Simulation summary

La3SnO2 (space group I4/mmm); r²SCAN; net spin moment 0.00 Bohr magnetons per atom
Li1 Mn1 O4 V1(010) surface (space group Cmcm, orthorhombic); r²SCAN+U; γ_surf 0.64 J m⁻²